{"compound": "Ag6SnBi", "space_group": "#25", "method": "r²SCAN", "imaginary part of the interband dielectric function at 3 eV": 13, "imaginary part of the interband dielectric function at 5 eV": 4.3}
{"compound": "Ag3FeO4", "space_group": "#121", "method": "r2SCAN+U", "imaginary part of the interband dielectric function at 3 eV": 2.9, "imaginary part of the interband dielectric function at 5 eV": 2.1}
{"compound": "UMnAl2", "space_group": "#63", "method": "r²SCAN", "imaginary part of the interband dielectric function at 3 eV": 17, "imaginary part of the interband dielectric function at 5 eV": 9.7}
{"compound": "SrHf4S8", "space_group": "R-3m", "method": "r²SCAN", "imaginary part of the interband dielectric function at 0.5 eV": 5.8, "imaginary part of the interband dielectric function at 0.75 eV": 1.0, "imaginary part of the interband dielectric function at 1 eV": 0.29, "imaginary part of the interband dielectric function at 1.25 eV": 0.08, "imaginary part of the interband dielectric function at 1.5 eV": 0.03, "imaginary part of the interband dielectric function at 2 eV": 0.05}
{"compound": "Y3Rh7Pd2", "space_group": "#166", "method": "r²SCAN", "imaginary part of the interband dielectric function at 3 eV": 16, "imaginary part of the interband dielectric function at 5 eV": 6.7}
{"compound": "TiNi9As2", "space_group": "#123", "method": "r²SCAN", "imaginary part of the interband dielectric function at 0.5 eV": 50, "imaginary part of the interband dielectric function at 0.75 eV": 55, "imaginary part of the interband dielectric function at 1 eV": 40, "imaginary part of the interband dielectric function at 1.25 eV": 44, "imaginary part of the interband dielectric function at 1.5 eV": 57, "imaginary part of the interband dielectric function at 2 eV": 26}
{"compound": "Nb3Pd", "space_group": "#65", "method": "r²SCAN", "imaginary part of the interband dielectric function at 0.5 eV": 81, "imaginary part of the interband dielectric function at 0.75 eV": 67, "imaginary part of the interband dielectric function at 1 eV": 57, "imaginary part of the interband dielectric function at 1.25 eV": 48, "imaginary part of the interband dielectric function at 1.5 eV": 41, "imaginary part of the interband dielectric function at 2 eV": 27}
{"compound": "Mg3Ni2Si", "space_group": "#227", "method": "r²SCAN", "imaginary part of the interband dielectric function at 3 eV": 14, "imaginary part of the interband dielectric function at 5 eV": 5.8}
{"compound": "SrPd6Bi4", "space_group": "#187", "method": "r²SCAN", "imaginary part of the interband dielectric function at 3 eV": 9.5, "imaginary part of the interband dielectric function at 5 eV": 6.8}
{"compound": "TiCuZn", "space_group": "#187", "method": "r²SCAN", "imaginary part of the interband dielectric function at 0.5 eV": 50, "imaginary part of the interband dielectric function at 0.75 eV": 45, "imaginary part of the interband dielectric function at 1 eV": 39, "imaginary part of the interband dielectric function at 1.25 eV": 44, "imaginary part of the interband dielectric function at 1.5 eV": 41, "imaginary part of the interband dielectric function at 2 eV": 20}
{"compound": "BaZn2GaP", "space_group": "#107", "method": "r²SCAN", "imaginary part of the interband dielectric function at 0.5 eV": 20, "imaginary part of the interband dielectric function at 0.75 eV": 17, "imaginary part of the interband dielectric function at 1 eV": 18, "imaginary part of the interband dielectric function at 1.25 eV": 19, "imaginary part of the interband dielectric function at 1.5 eV": 15, "imaginary part of the interband dielectric function at 2 eV": 18}
{"compound": "ZnSc6Se5", "space_group": "#12", "method": "r²SCAN", "imaginary part of the interband dielectric function at 3 eV": 5.7, "imaginary part of the interband dielectric function at 5 eV": 8.1}